DFT results

| compound | system | theory | remark | E$_t$ − E$_v$ (0/-1), a-In$_3$GaZn$_2$O$_8$ [eV] |
|---|---|---|---|---|
| Mg_In point defect close to the interface of amorphous Al$_2$O$_3$ on amorphous In$_3$GaZn$_2$O$_8$ | 2.4 Å deep in a-In$_3$GaZn$_2$O$_8$, measured from interface 1 | HISS | one site in one model; a metastable level in HSE06; the same calculation in HSE06 missed its lab check | 1.43 |